Computed values

Cd2Zn2PSeSBr (Pc) | DD-r2SCANH with spin-orbit coupling | excess of the smallest direct bandgap over the fundamental bandgap at the DD-r2SCANH level: 0.00 eV